Computed values

a-InGaZnO₄ cooled at a rate of 3 × 10¹² K/s, O atom (neighbours Zn at 1.98 Å (which has 4 O), In at 2.08 Å (5 O), In at 2.13 Å (5 O), In at 2.54 Å (4 O); 3.09 Å from the defect) at an O vacancy (charge 0; the missing O was bonded to 3 In; nearest metals In at 1.9 Å, In at 2.0 Å, In at 2.1 Å, Zn at 2.9 Å and Ga at 3.4 Å)
functional: HSE06 on r²SCAN geometries
remark: such values missed their lab check; a learned potential made the glass
¹⁷O NMR quadrupolar coupling parameter C_Q: -2.96 MHz
EFG asymmetry parameter η: 0.60

rutile GeO₂, magnesium dopant on a germanium site (Mg(Ge))
functional: r²SCAN with HSE06 band edges
remark: a further charge may be stable
most positive stable charge state: 0.00 e
lowest value of q among the stable charge states: -2 e

formation of Ni(CH₂CHCH)* and H* from Ni(CH₂CHCH₂)* on the Al/Ni-terminated NiAl(110) slab with Al(CH₃) preadsorbed at a surface density of 6.4 nm⁻², surface cell area 0.94 nm²
functional: harmonic transition-state theory on rev-vdW-DF2
remark: this method missed its lab check on clean surfaces' barriers; the layer rearranges into a higher form than its reference, and a lower one may exist
log10 of the rate constant of the forward reaction in s⁻¹ at 200 °C: 2.4
log10 of the rate constant of the forward reaction in s⁻¹ at 300 °C: 4.2
log10 of the rate constant of the forward reaction in s⁻¹ at 400 °C: 5.5

gaseous WCp, name: (cyclopentadienyl)tungsten
functional: ωB97X-D3(BJ)
remark: a ground state's spin is unsure; a structure keeps a stray imaginary mode
shortest centre–ligand W–C bond distance: 2.144 Å
maximum centre-to-ligand W–C distance: 2.331 Å

oxygen vacancy in amorphous In–Ga–Zn–O (In:Ga:Zn = 2:1:1), 171-atom supercell, sample 2, EF at the CBM, referenced to ½O₂
functional: r2SCAN
remark: a learned potential made the glass; not checked against measurements; corrected for the glass's own relaxation
ΔEf(min) + ΔEm(long-range) for charge state +2: 2.80 eV

loss of one O atom from adsorbed MoOF₂ to the Mo(110) surface, leaving MoF₂* and O*
functional: optB88-vdW//rev-vdW-DF2
remark: the same calculation in rev-vdW-DF2 missed its lab check; the saddle has no imaginary mode on a rigid slab; the barrier may be too low, as DFT didn't follow the whole path
activation energy from the adsorbed reactant: 0.22 eV

wurtzite GaN (space group P6₃mc), gold dopant on a gallium site (Au(Ga)), net spin moment: 3 μB for charge +1, 2 μB for charge 0
functional: DD-r²SCAN
remark: such values missed their lab check
0 K emission peak width (FWHM) for capture of a CBM electron by the +1 charge state: 0.30 eV
emission FWHM at 0 K for hole capture in charge state 0: 0.33 eV

TaSe₃ (space group P2₁/m), relaxed using the r2SCAN functional, b the shortest axis and c the longest
functional: r2SCAN
remark: without dispersion, so weakly bound layers or chains may lie too far apart
mean Fermi velocity vF: 2.57 ×10⁵ m/s

non-crystalline In-Ga oxide of metal composition In:Ga = 1:1, In atom (bonded to 6 O; 3.53 Å from the defect) at interstitial H (charge +1; as a hydroxyl; nearest metals Ga at 2.4 Å, In at 2.7 Å, Ga at 2.8 Å, In at 2.9 Å and In at 3.1 Å)
functional: r2SCAN
remark: such values missed their lab check, which had only other elements; a learned potential made the glass; includes a lasting rearrangement of the glass
¹¹⁵In C_Q: -207 MHz
EFG asymmetry parameter η: 0.49

second transition state in the aqueous cleavage of the In-O bond of In(OH)F(H2O)-OIn(OH)2(H2O) (a cluster model of In2O3) by H2O2 (keeping its O-O bond), 3 further explicit waters, etchant at 1 mol/L, a path on which the metal first binds the new group; at this point: H transfer
functional: B3LYP-D4/C-PCM
In-O bond distance (bond to the leaving group): 2.174 Å
modulus of the imaginary frequency ωi: 258 cm-1

Ru(C2H5)Cp(CO)2 adsorbed on Ru(0001) precovered with 5.0 O per nm², surface cell area 1.59 nm²
functional: rev-vdW-DF2
remark: this method missed its lab check on clean surfaces
ΔE_ads (negative for stable adsorption): -2.18 eV
change in adsorbate binding energy from the clean surface (positive = weakened, negative = strengthened): 0.63 eV

SiH₂I₂(ads) → SiHI₂(ads) + H(ads) on TiSi(210) (Si termination, b < c < a setting)
functional: rev-vdW-DF2
remark: this method missed its lab check; it probably has a faster way to split
activation energy from the adsorbed reactant: 0.27 eV
transition-state energy relative to the gas-phase reactant: -1.81 eV

the aqueous conversion of [Nb(O2)2(OH)(H2O)3] (distorted dodecahedral, singlet, ligand bound by 4 O) to [Nb(HO2)(O2)(OH)2(H2O)2] (pentagonal bipyramidal, singlet, ligand bound by 3 O, protonated at O), balanced by liquid water; ligand, in any protonation state: peroxide
functional: ωB97M-V/SMD//B3LYP-D4 with no outer waters
remark: not checked against measurements
ΔG° at 25 °C: 19.7 kJ mol⁻¹

a-C:H (36 at.% H, C₉₆H₅₄), one NO molecule, diffusion bottleneck in a single cell, its center 1.56 Å from the closest atom of the guest-free glass, closest contact d(N–H) = 1.91 Å
functional: r²SCAN on r²SCAN+rVV10 geometries
remark: not checked against measurements; the glass is a bond-switching model; the search can miss sites where the gas takes an electron or reacts; the gas reacts beyond the saddle
gas permeation barrier, taken as the maximum insertion energy along the easiest path through the glass with respect to the free gas: 1.50 eV
activation energy for diffusion, from the most stable site to the top of the easiest path through the glass: 1.31 eV

ZB InP, aluminum interstitial defect (Alᵢ), +3 charge state, 1 × 10²⁰ defects per cm³, excluding phonon scattering by free carriers
functional: PBEsol (partly with r²SCAN force constants) + T-matrix and Boltzmann transport
remark: the same calculation in r2SCAN missed its lab check on dopants that give free carriers; the defect's scattering is probably a little low
lattice thermal conductivity (LTC) at T = 200 K: 28.8 W m⁻¹ K⁻¹
lattice thermal conductivity (LTC) at T = 400 K: 15.4 W m⁻¹ K⁻¹
lattice thermal conductivity (LTC) at T = 600 K: 10.6 W m⁻¹ K⁻¹

polar orthorhombic (Pca21) ZrO2 with Mg on 3.12% of the cation sites and compensating vacancies on 1.56% of the O sites, stress-free, one quasi-random Zr31MgO63 cell, uniform polarization reversal with the polar and spacer layers swapping roles
functional: PBEsol
remark: not checked against measurements
energy barrier to polarisation reversal, ΔEb: 40.4 meV per formula unit
energy difference between the reversed and initial states at fixed dopant positions: 19.6 meV per formula unit
ferroelectric polarization Ps along c, half of the total reversal 2P_s: 50.3 μC/cm2

CuAl (space group C2/m), randomly placed Al vacancies, 3.0 per 100 lattice sites, or 6% of the Al sites
functional: PBEsol
typical Al–Al NN distance: 2.85 Å
typical shortest Al–Cu distance for each Al atom: 2.44 Å
typical Cu–Cu NN distance: 2.52 Å

non-crystalline Ga-Zn oxide of metal composition Ga:Zn = 1:5, O atom (bonded to 3 Zn; to 4 Zn without the defect; 3.31 Å from the defect) at interstitial H (charge -1; as a hydroxyl; nearest metals Zn at 2.4 Å, Zn at 2.4 Å, Zn at 2.6 Å, Zn at 2.6 Å and Zn at 2.7 Å)
functional: HSE06 on r²SCAN geometries
remark: such values missed their lab check; a learned potential made the glass; metals trap two of the electrons, and in HSE06 such forms are almost never as stable as charge +1; includes a lasting rearrangement of the glass
¹⁷O NMR quadrupolar coupling parameter C_Q: 4.50 MHz

Sr2Cu6P5 (space group I4/mmm), r2SCAN structure
functional: PBEsol + Boltzmann transport with a constant relaxation time
remark: the same calculation in r2SCAN missed its lab check on Hall coefficients for a constant mean free path
weak-field ordinary Hall coefficient at 295 K with the magnetic field along the a axis: 8.70 ×10⁻¹⁰ m³/C
ordinary part of the weak-field Hall coefficient at 295 K for H//c (RH < 0 if electron-like): -0.859 ×10⁻¹⁰ m³/C
orientation-averaged normal Hall coefficient at 295 K (low field, negative for n-type conduction): 5.51 ×10⁻¹⁰ m³/C

non-crystalline In–Ga–Zn oxide with [In]:[Ga]:[Zn] = 5:1:6, In atom (bonded to 5 O; 2.63 Å from the defect) at interstitial H (charge -1; as a hydroxyl; nearest metals Zn at 2.5 Å, In at 2.6 Å, In at 2.6 Å, Ga at 2.7 Å and Zn at 2.9 Å)
functional: LAK on r²SCAN geometries
remark: such values missed their lab check, which had only other elements; a learned potential made the glass; it may ionize in a larger cell; metals trap two of the electrons, and in HSE06 such forms are almost never as stable as charge +1; the sign means little, as η is near 1
¹¹⁵In C_Q: -137 MHz

non-crystalline In–Ga–Zn oxide with [In]:[Ga]:[Zn] = 3:1:2, O atom (bonded to 2 In and 2 Ga; 3.81 Å from the defect) at an O vacancy holding one H (charge +1; as H on metal; the missing O was bonded to 4 In; nearest metals In at 2.1 Å, In at 2.3 Å, In at 2.3 Å, In at 2.5 Å and Ga at 3.5 Å)
functional: r2SCAN
remark: such values missed their lab check; a learned potential made the glass
¹⁷O NMR quadrupolar coupling parameter C_Q: 3.76 MHz
EFG asymmetry parameter η: 0.50

gas-phase reaction WOBr → WO + Br
functional: RPBE//PBE0-D3(BJ)
remark: not checked against measurements; spin-orbit coupling is treated only roughly; a ground state's spin is unsure
ΔH_298K of reaction: 367.0 kJ mol⁻¹

a free-standing (001) film of 6 cation layers cut from monoclinic (P21/c) Hf0.5Zr0.5O2, Hf and Zr in alternate planes, at +1.5% biaxial strain, bare
functional: r²SCAN+rVV10
remark: not checked against measurements; the k-mesh can miss a band edge
ionisation energy on the higher-vacuum-level side: 7.19 eV
ionization energy of the surface with the lower vacuum level: 7.11 eV
electron affinity (E_vac − EC), higher-E_vac face: 3.30 eV
electron affinity of the surface with the lower vacuum level: 3.22 eV
computed bandgap (counting any surface states): 3.89 eV

non-crystalline In–Ga–Zn oxide with [In]:[Ga]:[Zn] = 1:3:2, O atom (bonded to 2 In and 1 Ga; 3.94 Å from the defect) at an O vacancy (charge +2; the missing O was bonded to 1 In and 2 Ga; nearest metals Ga at 2.2 Å, In at 2.6 Å, Ga at 3.0 Å, Zn at 3.4 Å and In at 3.5 Å)
functional: LAK on r²SCAN geometries
remark: such values missed their lab check; a learned potential made the glass; includes a lasting rearrangement of the glass
¹⁷O NMR quadrupolar coupling parameter C_Q: 5.20 MHz